DFT results

Compound & Case & Theory & Remark & Result \\
\hline
HfF4(100) & reaction Hf* + F* + HBr(g) → HfBr* + HF(g) at a top Hf atom (originally bonded to 6 F), 1.52 nm² cell & r2SCAN+rVV10 & not checked against measurements & reaction energy of ligand uptake 0.24 eV \\
amorphous ternary oxide containing indium and gallium in a mole ratio of 1 to 5 & Ga atom (neighbours O at 1.81, 1.82 and 1.87 Å; nearest metal Ga at 2.74 Å; 1.84 Å from the defect) at an O vacancy (charge +1; the missing O was bonded to 3 Ga; nearest metals Ga at 1.8 Å, Ga at 2.2 Å, Ga at 2.4 Å, Ga at 3.4 Å and Ga at 3.5 Å) & HSE06 on r2SCAN geometries & a learned potential made the glass; this form is never the stable one in HSE06 & spin-up minus spin-down s-electron count in the atomic PAW sphere 0.039 electrons; p-orbital spin population in the atom's PAW sphere 0.075 electrons; l = 2 spin population in the atom's PAW augmentation sphere 0.021 electrons \\
the second transition state in the aqueous cleavage of the Si-N bond of Si(NH2)3-N(SiH3)2 (a cluster model of silicon nitride) by acetic acid & 3 further explicit waters, etchant at 1 mol/L, associative path; at this point: 3 H transfers & ωB97M-V/SMD//B3LYP-D4 & - & Wiberg bond index of the Si–N bond to the leaving group 0.66; net atomic charge of the silicon centre from intrinsic atomic orbitals 1.71 e; IAO partial charge of the leaving nitrogen atom -1.33 e \\
acac_ad + H$_{2}$O_ad → Hacac_ad + OH_ad on the (321) surface of Mo & Hacac: acetylacetone (enol), acac: acetylacetonate & RPBE//rev-vdW-DF2 & not checked against measurements & reaction energy for separately adsorbed reactants and products -0.65 eV \\
V_O with 2 added H near the a-Al$_{2}$O$_{3}$/a-InGaZnO$_{4}$ interface & in the amorphous Al$_{2}$O$_{3}$, 1.2 Å away from interface 1 & DFT-r2SCAN & one site in one model; shallow levels aren't counted; the passivant doesn't stay bonded at the defect; includes a wider rearrangement of the stack & only stable charge state within the gap of amorphous InGaZnO$_{4}$ 4 e \\
a-Al$_{2}$O$_{3}$ (7.2 OH/nm²) & band of the bend of OH bonded to two Al (the 5th highest in wavenumber of 6 such; one mode per cell), cell area 1.1 nm² & rev-vdW-DF2 & not checked against measurements; one small patch, and a learned potential made the glass & per-cell infrared absorption intensity for light polarized normal to the surface 0.1 km/mol \\
unimolecular gas-phase decomposition of ReO$_{3}$(OH) to ReO$_{3}$ + OH & - & CCSD(T)//ωB97X-D3(BJ) & not checked against measurements; some of this molecule's thresholds have a large triples correction & bond dissociation energy D_0 4.55 eV \\
gas-phase electron-impact dissociative ionization e + CHBr$_{2}$ → CHBr⁺ + Br + 2e & - & r2SCAN-D4//ωB97X-D3(BJ) & not checked against measurements & E$_{th}$ (thermochemical, 0 K) 12.09 eV \\